HfZr₂O₆ (I4/mmm, tetragonal) / AM05 / calculated smallest direct gap: 3.616 eV
In₃GaAl₂N₆ (P3m1, trigonal) / PET-OMat-S (machine-learned potential) / bulk modulus: 144 GPa
La₂FeAlO₆ (R3̄, rhombohedral) / vdW-DF-cx / net magnetic moment: 0.41 μB per atom
ZrTi₂Nb₂N₅ (R3m, rhombohedral) / PET-OMat-S (machine-learned potential) / elastic constant C44: 166.4 GPa